We ran RPBE on rhombohedral Hf3SrN4 (01-18) in R-3m, rhombohedral (slab: large) and found that its E_ads(S) from RPBE is -1.78 eV.
We ran RPBE on monoclinic Pt8YP2 (20-1) in C2/m, monoclinic (slab: large) and found that its E_ads(S) from RPBE is -1.224 eV.
When monoclinic SnPd2BaSb (100) in P2_1/m, monoclinic (slab: large) is calculated with RPBE, the E_ads(S) from RPBE is -1.43 eV.